Computed values

HSE run on KAs4O6Cl (space group P6/mmm) finished: calculated bandgap = 4.61 eV
SevenNet-0 (machine-learned potential) run on Ba₂Sr₄ZrO₈ (space group I4/mmm, No. 139) finished: formation energy from the elements = -2.83 eV/atom